Calculated properties

Within r2SCAN+rVV10, C12H17Cl2N2O3Re in P1 is found to have a d_NN(Re–Cl) of 2.34 Å. CuV2N2H6O6 in P2/c was studied in r2SCAN+U, where its d_NN(N–H) equals 1.02 Å, its d_NN(V–O) equals 1.62 Å and its d_NN(Cu–O) equals 1.97 Å.